First-principles data

When the reaction Mo((CH3)3CN)(N(CH3)2)2* → Mo((CH3)3CN)(N(CH3)2)* + N(CH3)2* on Si-terminated Mo3Si(110) is calculated with harmonic transition-state theory on rev-vdW-DF2 (remark: this method missed its lab check on barriers), the log10(k_f/s⁻¹) at 200 °C is 9.8, the log10(k_f/s⁻¹) at 300 °C is 10.3, the log10(k_f/s⁻¹) at 400 °C is 10.7 and the log10 k_b (s⁻¹ per site, unit coverages) at 300 °C is 4.0.
When SiMe3(NMe2) adsorbed on bare rutile SnO2(110) (coverage 0.78 per nm², intact) is calculated with rev-vdW-DF2//r2SCAN+rVV10 (remark: not checked against measurements; depends on the slab's thickness; at best metastable, as a reacted form is lower in r2SCAN+rVV10), the ΔE_ads (negative means binding) is -1.44 eV.
We ran LAK on r2SCAN geometries on a Zn atom (bonded to 4 O; 3.84 Å from the defect) at an O vacancy holding one H (charge -1; as H on metal; the missing O was bonded to 2 Ga and 2 Zn; nearest metals Ga at 1.5 Å, Ga at 1.6 Å, Zn at 1.9 Å, Zn at 2.4 Å and Zn at 2.9 Å) in a-GaZnO (Ga:Zn = 1:1) (remark: such values missed their lab check; a learned potential made the glass; metals trap two of the electrons, and in HSE06 such forms are almost never as stable as charge +1) and found that its ⁶⁷Zn quadrupole coupling C_Q (eQV_zz/h) is -21.9 MHz.
We ran PBEsol on ZrO2:Lu (Pca2₁, 6.25% cation-site substitution, 1.56% of O sites vacant for charge balance) ((111) film at 0% biaxial strain, one quasi-random Zr30Lu2O63 cell) (remark: not checked against measurements) and found that its lattice parameter a is 5.256 angstrom, its b-axis lattice constant is 5.060 angstrom and its cell parameter c is 5.101 angstrom.
We ran r2SCAN+rVV10 on a stack of MoS2, WS2 and WS2 (bottom to top) in AbA CaC BcB stacking (sites lettered from the bottom, anions in capitals, strained to a common lattice) (remark: not checked against measurements) and found that its wavefunction weight on layer 2 from the bottom at the conduction band edge E_c is 0.00 % and its wavefunction weight on layer 3 from the bottom at the conduction band edge E_c is 0.00 %.
We ran ωB97M-V/C-PCM//B3LYP-D4 on the aqueous cleavage of the Ge-H bond of Ge(SiH3)2(OH)-H (a cluster model of SiGe) by OH⁻ (3 further explicit waters, etchant at 1 mol/L, associative path) (remark: this method missed its lab check) and found that its Gibbs energy change ΔG for forming the prereaction complex from the separated reactants at 25 °C is 8.3 kJ mol⁻¹, its Gibbs free energy of the first transition state (Ge-O bond formation and H transfer) relative to the separated reactants at 25 °C is 28.8 kJ mol⁻¹, its G_rel of the 1st intermediate (adduct, T = 25 °C, referenced to separated reactants) is 23.9 kJ mol⁻¹, its Gibbs free energy of the second intermediate (bond cleaved, new group on the central atom) relative to the separated reactants at 25 °C is 80.1 kJ mol⁻¹, its relative Gibbs energy of the third transition state (hydrogen transfer, 25 °C, separated reactants = 0) is 82.9 kJ mol⁻¹ and its relative Gibbs energy of the post-reaction complex (25 °C, separated reactants as zero) is 2.9 kJ mol⁻¹.
We ran HISS on near-interface V_O for SiO2 on the polar c-plane faces of 4H-SiC (5.2 Å into the amorphous SiO2 from interface 1, the Si face, (0001), of 4H-SiC against SiO2, total charge 0, reaction: Si-Si + H2O → Si-OH + H-Si) (remark: one path at one site in one model; not checked against measurements) and found that its E_IS − E(site⁰) − E(H2O, gas) is 0.02 eV, its apparent activation energy relative to the separated neutral site and gas-phase H2O is 1.28 eV and its E_FS relative to neutral site + H2O(g) is -2.26 eV.
When the surface obtained by adsorbing 6.0 HBr per nm² on bare a-InGaZnO4 (1.16 nm² cell) is calculated with r2SCAN+rVV10 (remark: a rebuilt layer, which a real surface needn't reach; one patch of a glass that a learned potential made), the mean net atomic charge (Bader) before modification, surface Zn that gains 1 added Br neighbours is 1.29 e, the avg. Bader partial charge, surface Zn carrying 1 added Br, after modification is 1.28 e, the mean interatomic distance, prior to modification, along the Zn–O back bonds that stay intact, for surface Zn binding 1 added Br is 1.943 angstrom and the mean bond distance from surface Zn carrying 1 added Br to its back-bonded O neighbours, intact bonds, after modification is 1.990 angstrom.
When the etch step CF4(g) → CF3 (on 1 Hf and 1 O) + F (on 2 Hf) (CF4 breaking its C-F bond) on m-HfO2(001), clean surface (1.06 nm² cell) is calculated with HSE06-D3(BJ)//r2SCAN+rVV10 (remark: not checked against measurements; the surface is metastable, as it has a lower form), the barrier height measured from the adsorbed state is 1.85 eV, the transition-state energy relative to the separated reactants is 1.61 eV, the E_b,rev is 4.42 eV and the overall energy barrier (largest energy rise from any state to any later state) is 1.85 eV.
We ran RPBE//rev-vdW-DF2 on the reaction O2* → 2 O* on Ru(0001) precovered with 1.3 dmbd per nm² (1.59 nm² cell, dmbd: 2,3-dimethylbutadiene) and found that its reverse activation barrier from the separately adsorbed products is 3.73 eV.
We ran ωB97M-V//ωB97X-D3(BJ) on the gas-phase ion-pair formation e⁻ + GaH(OEt) → Ga(OEt)⁺ + H⁻ + e⁻ (remark: not checked against measurements) and found that its thermochemical reaction threshold ΔE(0 K) is 9.03 eV.
We ran transition-state theory on optB88-vdW//r2SCAN+rVV10 on bis(cyclopentadienyl)dimethylhafnium adsorbed on a full inhibitor layer of butylphosphonic acid (bound by BuPO3H2 + OH* → PC4H10O3* + H2O; 3.4 per nm²), less one molecule per cell, on amorphous SiO2 surface bearing 4.1 OH groups per nm² (1.45 nm² cell) (remark: not checked against measurements; one patch of a glass that a learned potential made; the slab has a lower form; with estimated vibrations) and found that its Arrhenius parameter E_a of molecular desorption at 250 °C is 1.03 eV, its log10 of the molecular desorption rate constant in s⁻¹ at 150 °C is 5.5, its log10 of the molecular desorption rate constant in s⁻¹ at 250 °C is 7.9 and its log10 of the molecular desorption rate constant in s⁻¹ at 350 °C is 9.5.
We ran r2SCAN ΔSCF on Si-site P complexed with the H interstitial in disilicon dinitride oxide (Si2N2O) [Cmc2_1] (charge 0, atom: O with 1 P at 1.61 Å and 1 Si at 1.65 Å, 1.6 Å from the defect) (remark: such values missed their lab check) and found that its O 1s core-electron binding energy shift (ΔCEBE) relative to the pristine lattice is 0.15 eV, its initial-state O 1s binding-energy shift with respect to the pristine crystal is 0.36 eV and its ΔE_B(O 1s) due to final-state effects (vs. the pristine host) is -0.21 eV.
When the reaction CH3N(C)CH2CN(CH3)CH3* → CH3N(C)CH2CN(CH2)CH3* + H* on Ni(111) is calculated with r2SCAN+rVV10//rev-vdW-DF2 (remark: not checked against measurements), the reaction energy with each species adsorbed separately is -0.01 eV.
When the gas-phase reaction InH2(iBu) → InH + isobutane is calculated with r2SCAN-D4//PBE0-D3(BJ) (remark: not checked against measurements), the enthalpy of activation at 298 K (one step) is 184.0 kJ mol⁻¹.
When thermal ALD of TiSi2 on Si-terminated C54-TiSi2(111) from TiCpCl3, then SiH3N(CH3)2 (doses: 10 Pa for 2 s then 100 Pa for 10 s, with 5 s purges) is calculated with a mean-field microkinetic model on r2SCAN+rVV10//rev-vdW-DF2 (worse than guessing on published processes) (remark: this model missed its lab check; the model has no sink for the precursor's carbon, so any that stays limits growth; saturation is unsure, as dense layers rebuild the surface; no growth of TiSi2, with solid SiC favoured; that may be false, as this functional puts deposition too far uphill; not yet steady), the net GPC (Si, 100 °C) is 0.00 atoms/nm², the net GPC (Ti, 100 °C) is 0.00 atoms/nm², the net GPC (Si, 400 °C) is 0.0080 atoms/nm² and the net GPC (Ti, 400 °C) is 0.00 atoms/nm².